Computed values

formula  case  functional  d(Ca–Cl) [Å]
gaseous CaCl  name: calcium monochloride  ωB97X-D3(BJ)  2.428